| compound | space group | case | functional | remark | result |
|---|---|---|---|---|---|
| MgO | #156 | at the lattice parameters of ZnO | DFT (r2SCAN) | - | lowest Γ-point phonon frequency excluding acoustic modes (imaginary reported as negative) 96.60 cm⁻¹ |
| CoAlGe | #129 | - | r2SCAN+rVV10 | - | formation energy -0.28 eV per atom |
| Y₂GeS | #166 | - | hybrid DFT (HSE06) | - | theoretical energy gap 0.00 eV |
| Mn₂RuAl₃ | #123 | - | DFT (r2SCAN) | doubtful; without LO-TO splitting | highest optical phonon frequency at Γ 396 cm⁻¹ |